Computed values

According to MACE-MPA-0+D3(BJ) (machine-learned potential), Pb_Sn in Ba3TiSn2O9 [P-3m1] (1 in 4) has an energy of substitution of 2.74 eV.
According to HSE06 hybrid DFT, Sb_Sn (12-fold site) in ZrTi6Sn4 [C2/m] (1 in 12) has an energy of substitution of -0.52 eV.